When 4H-SiC (P63mc) is calculated with SCAN (remark: doubtful: it includes the strain energy of another functional's geometry), the energy relative to the R3m phase is -0.78 meV/atom.